Within HSEsol, MoSSe (space group No. 187) (uniaxial strain ε = -1% along [11-20]) is found to have a calculated direct gap Eg,dir of 1.483 eV.
Within HSE03, GeSi2N4 (space group R3m) (+3% uniaxial strain along [0001], other dimensions held) is found to have a calculated direct gap Eg,dir of 3.329 eV.
BiTe (space group No. 164) was studied in HSE06 (remark: doubtful: the gap is so narrow that the bands may be crossed or inverted), where its calculated direct gap Eg,dir equals 0.147 eV.
Within PBE, Cs2KScI6 (space group No. 225) is found to have a calculated direct gap Eg,dir of 2.336 eV.